formula, symmetry, case, method, result
yttrium scandium oxide (YScO₄), "Cm, No. 8", -, rSCAN, direction-averaged hole mass mh (harmonic mean) 1.946 m_e
RhCo2Ir2Al5, P4/mmm, -, DFT (PBEsol), D(E) averaged from about 0.2 eV below to about 0.2 eV above EF 0.256 states/eV per atom; spin polarization P close to the Fermi level 9.81 %; polycrystalline shear modulus in the Voigt-Reuss-Hill approximation 125.6 GPa; E_VRH 315.9 GPa; elastic modulus C11 359.7 GPa; elastic modulus C12 144.8 GPa
β-NiMn, -, under uniaxial strain of +2% in the [001] direction, DFT (r2SCAN), total magnetic moment per atom 2.40 Bohr magnetons per atom
Zn₂HfSiO₆, "R3, No. 146", -, SevenNet-0 (machine-learned potential), lowest zone-center optical phonon frequency (negative if imaginary) 83.43 cm-1
Fe2YO, Imma, -, DFT (PBEsol), lattice parameter a 4.876 Å; cell parameter along the b axis 6.986 Å; unit-cell edge length c 6.524 Å; density 6.473 g/cm^3; average distance from each atom to its closest neighbor 1.999 Å; shortest center-to-vertex distance in the O coordination polyhedron 1.751 Å
CuOF, "C2/m, No. 12", -, rVV10, D(E) averaged from about 0.2 eV below to about 0.2 eV above EF 0.450 states/eV per atom; spin polarization P close to the Fermi level -10.24 %; maximum spin magnetic moment on a single atom 0.368 μ_B
gallium nickel silicide (GaNi₆Si), "P4/mmm, No. 123", -, PET-OMat-S (machine-learned potential), formation energy per atom -0.37 eV atom⁻¹
lead zirconium sulfide (PbZrS₃), "Pm-3m, No. 221", -, DFT (LDA), formation energy per atom -1.01 eV atom⁻¹
C₁₂H₁₂N₂Te₂, "P-1, No. 2", under uniaxial strain of +1.2% in the [001] direction, HSE06+D3(BJ), theoretical E_gap 2.14 eV
Y₃RhPd₂Ga₃ intermetallic, "P-62m, No. 189", -, OFR2, D(E) averaged from about 0.2 eV below to about 0.2 eV above EF 0.707 states/eV per atom
AlPd₃ intermetallic, "Pm-3m, No. 221", -, DFT (PBEsol), formation energy per atom -0.63 eV atom⁻¹
titanium iridium oxide (TiIrO₄), "Cmmm, No. 65", -, hybrid DFT (HSE06), D(E) averaged from about 0.4 eV below to about 0.4 eV above EF 0.256 states/eV per atom